Simulation summary

According to ωB97M-V//ωB97X-D3(BJ), gaseous LaCp2H (name: bis(cyclopentadienyl)hydridolanthanum) has a H 1s share of the orbital emptied by vertical ionization of 58 %, a La 5d share of the orbital emptied by vertical ionization of 15 %, a C 2p share of the orbital emptied by vertical ionization of 14 %, a La 6s share of the orbital emptied by vertical ionization of 8 % and a root-mean-square radius of the orbital emptied by vertical ionization of 1.8 Å.